Simulation summary

| Compound | Space group | System | Method | Remark | Result |
|---|---|---|---|---|---|
| ruthenium aluminide (RuAl) | Pm-3m | diffusion of interstitial P, highest saddle point for 3D diffusion, P coordinated by 2 Al and 4 Ru, host Al displaced from lattice sites | DFT (r2SCAN) | - | lower vibrational energy ħω of P perpendicular to the migration path (host atoms fixed) 56 meV; energy ħω of the higher of the two P modes transverse to the diffusion path (frozen lattice) 67 meV |
| isolated slab of 6 cation layers cleaved from bulk brookite TiO2 parallel to (210) | - | indices based on a 9.2 × 5.4 × 5.1 Å unit cell, bare surfaces | r2SCAN on r2SCAN+rVV10 geometries | not checked against measurements; these methods wrongly put other TiO2 phases below rutile | excess energy over the rutile-type (P42/mnm) bulk crystal 146.6 meV per cation; total energy of the uncleaved crystal relative to that of bulk rutile (space group P42/mnm) -28.7 meV per cation |
| tantalum nitride (TaN) | P-6m2 | Cu diffusing by the vacancy mechanism, substituting for Ta, as a complex with a vacant Ta site | PBEsol on r2SCAN geometries | the same calculation in r2SCAN missed its lab check | Q at fixed vacancy concentration 2.54 eV |
| transition state for the gas-phase protolysis reaction RuF5 + N2H4 → Ru(NH2NH)F4 + HF | - | via the spin-doublet route | ωB97X-D3(BJ) | - | forming H–F bond length 1.34 Å; forming-bond H-F Mayer BO 0.31 |